{"compound": "H-passivated Si(111) (one H per top-layer Si) after substitution of Cl for H at 5.2 nm⁻²", "system": "recoil ejection of SiCl from the surface, SiCl group with 3 Si–Si bonds to the solid and its Si at 2.07 Å below the outermost atom, launched as a whole with 8.998 eV along the outward normal, 1.15 nm² surface cell, T = 0 K, single trajectory", "method": "r²SCAN molecular dynamics", "force pulling the SiCl back (at 9.94 fs) [eV/Å]": 3.29, "force pulling the SiCl back (at 20.82 fs) [eV/Å]": 4.69, "force pulling the SiCl back (at 35.24 fs) [eV/Å]": 3.88, "force pulling the SiCl back (at 50.64 fs) [eV/Å]": 2.15, "force pulling the SiCl back (at 72.64 fs) [eV/Å]": 1.49, "force pulling the SiCl back (at 99.04 fs) [eV/Å]": 0.54}